Computed values

Within LAK ΔSCF on r²SCAN geometries, an O atom (neighbours Ga at 1.86 Å (which has 4 O), In at 2.14 Å (6 O), In at 2.19 Å (6 O), In at 2.39 Å (4 O); 3.27 Å from the defect) at an O vacancy holding one H (charge -1; as H on metal; the missing O was bonded to 2 In and 2 Zn; nearest metals Zn at 2.0 Å, In at 2.3 Å, In at 2.4 Å, Ga at 2.5 Å and Zn at 2.6 Å) in non-crystalline In–Ga–Zn oxide with [In]:[Ga]:[Zn] = 3:1:1 (remark: not checked against measurements; a learned potential made the glass; it may ionize in a larger cell; metals trap two of the electrons, and in HSE06 such forms are almost never as stable as charge +1; without the cell's charged background, about 0.2 eV higher per unit of positive charge) is found to have a core-level O 1s binding-energy shift (relative to its element's mean in the defect-free film) of 0.33 eV.
An O atom (neighbours Ga at 1.89 Å (which has 4 O), Ga at 1.91 Å (5 O), Zn at 2.14 Å (4 O), In at 2.29 Å (6 O)) in non-crystalline In–Ga–Zn oxide with [In]:[Ga]:[Zn] = 1:2:1 (defect-free, quenched sample 3) was studied in HSE06 ΔSCF on r²SCAN geometries (remark: not checked against measurements; a learned potential made the glass), where its core-level O 1s binding-energy shift (relative to its element's mean in the defect-free film) equals 0.63 eV.
Within HSE06 ΔSCF on r²SCAN+rVV10 geometries, an O atom (bonded to H and C, and to Si of the surface) of intact adsorbed MeOH on dried amorphous SiO2, with strained, exposed Si and 1.4 free OH per nm² (coverage 0.69 per nm²) (remark: not checked against measurements; one small patch, and a learned potential made the glass; the surface is metastable, as it has a lower form) is found to have a core-level O 1s binding-energy shift (relative to O bonded to H and C in gaseous MeOH) of 2.44 eV.
Within HSE06 ΔSCF, an O atom (bonded to 2 Si at 1.63 to 1.64 Å with an angle of 125°; 3.0 Å from the defect's centre; 2.8 Å into the amorphous SiO2 from the interface) at a Si dangling bond (backed by three C) with added F (charge 0; 0.3 Å into the amorphous SiO2 from the interface) in a stack of SiO2 on a 4H-SiC(1-100) substrate (remark: atoms' shifts narrowly missed their lab check; one small model of the interface) is found to have a core-level O 1s binding-energy shift (relative to the same atom without the defect) of -0.09 eV.
An O atom (neighbours In at 2.13 Å (which has 4 O), In at 2.13 Å (5 O), Zn at 2.17 Å (4 O), In at 2.27 Å (5 O); 2.28 Å from the defect) at an O vacancy (charge +2; the missing O was bonded to 3 In and 1 Ga; nearest metals In at 2.4 Å, In at 2.6 Å, Ga at 2.7 Å, In at 3.0 Å and Zn at 3.6 Å) in amorphous InGaZnO4 of low density (4.75 g/cm³) was studied in r²SCAN ΔSCF (remark: not checked against measurements; a learned potential made the glass; the structure isn't a minimum in HSE06; includes a lasting rearrangement of the glass; without the cell's charged background, about 0.2 eV higher per unit of positive charge), where its core-level O 1s binding-energy shift (relative to its element's mean in the defect-free film) equals 0.27 eV.
Within HSE06 ΔSCF on r²SCAN+rVV10 geometries, an O atom (in H2O4Ru; bonded to Ru, and to 2 Si of the surface; one of 2 alike) of reacted RuO4 (split into Ru (on Si), 2 × OH (with H from the slab, on Si) and 2 × O (on Si)) on Si(111) slab with every first-layer Si singly terminated by H (coverage 0.87 per nm²) (remark: not checked against measurements; other products may be lower; less sure, as electrons probably drifted into a level that the hole pulls down) is found to have a core-level O 1s binding-energy shift (relative to O bonded to Ru in gaseous RuO4) of -3.20 eV.
An O atom (bonded to 3 Al at 1.78 to 1.94 Å; 3.5 Å from the defect's centre; 3.7 Å into the amorphous Al2O3 from the interface) at an O vacancy (charge 0; 4.4 Å into the amorphous Al2O3 from the interface) in a stack of all-amorphous Al2O3-on-SiO2 stack was studied in HSE06 ΔSCF (remark: atoms' shifts narrowly missed their lab check; one small model of the interface; includes a wider rearrangement of the stack; atoms move off their sites), where its core-level O 1s binding-energy shift (relative to the mean line inside the amorphous Al2O3 without the defect) equals 0.23 eV.
An O atom (bonded to C, and to Al of the surface) of intact adsorbed acetic acid on bare alpha-Al2O3 (0001) (coverage 0.73 per nm²) was studied in PBEsol ΔSCF on r²SCAN+rVV10 geometries (remark: not checked against measurements; at best metastable, as a reacted form is lower; less sure, as electrons probably drifted into a level that the hole pulls down), where its core-level O 1s binding-energy shift (relative to O bonded to C in gaseous AcOH) equals 0.98 eV.